First-principles data

| Compound | Space group | System | Method | Remark | Result |
|---|---|---|---|---|---|
| hawleyite (CdS) | - | Al at an interstitial site | DD-RSH-CAM | a lower state may be missing; the guest may have taken a host atom's site; this method missed its lab check | (+/3+) thermodynamic transition level above the valence band edge 2.36 eV; (+/3+) thermodynamic transition level below the conduction band edge 0.32 eV |
| monoclinic ZrO2 | P2_1/c | C at an interstitial site, ground-state structure at each charge state q | r2SCAN | not checked against measurements | (2+/4+) thermodynamic transition level above the valence band edge 1.60 eV; pressure coefficient of the (+4/+2) transition level relative to the valence band maximum -41 meV/GPa; pressure coefficient of the (+4/+2) transition level relative to the conduction band, as depth below the CBM 41 meV/GPa |
| Pt_Mo–H_ad complex in free-standing monolayer 2H-MoS2 | - | - | r²SCAN+rVV10 with spin–orbit coupling | such values missed their lab check | (+/2+) thermodynamic transition level above the valence band edge -0.63 eV; (+/2+) thermodynamic transition level below the conduction band edge 2.36 eV; vacuum-aligned ε(+2/+1) -6.75 eV; (0/+) thermodynamic transition level above the valence band edge 0.42 eV; (0/+) thermodynamic transition level below the conduction band edge 1.31 eV; vacuum-aligned ε(+1/0) -5.70 eV |
| 3C-SiC | F-43m | Mo on Si's site | r²SCAN with HSE06 band edges | less sure for a partly filled d or f shell | (+/2+) thermodynamic transition level above the valence band edge 0.89 eV; (+/2+) thermodynamic transition level below the conduction band edge 1.34 eV; (0/+) thermodynamic transition level above the valence band edge 1.45 eV; (0/+) thermodynamic transition level below the conduction band edge 0.78 eV |